Q: What does RPBE give for interstitial O at the asymmetric 104° grain boundary (2 -3 5)/(-1 0 -1) in MnP-type NiSi (site ranked 1 of 156 from the most stable by a learned potential, 0.79 solute atoms per nm²) (remark: not checked against measurements; may depend on the cell's size)?
A: The segregation energy (segregated site minus most favorable site in bulk NiSi) is -2.71 eV.